Crystal  Space group  Theory  Result
Li2NiIn  F-43m  vdW-DF-cx  elastic stiffness coefficient c44 48.17 GPa; Poisson's ratio (Voigt–Reuss–Hill average) 0.297; longitudinal wave speed c_L in a polycrystal 4.404 km s⁻¹; v_t (polycrystal) 2.366 km s⁻¹; θ_D^el 319.7 K
Mg2FeIr4Ge3  P-4m2  PET-OMat-S (machine-learned potential)  elastic stiffness coefficient c44 24.23 GPa; Poisson's ratio (Voigt–Reuss–Hill average) 0.424